DFT results

Within DFT-LDA, a (110)-cut slab of indium(II) telluride (InTe) (approximately 13 Å thick, with Hg on the outermost In sites) is found to have a work function φ of 4.82 eV.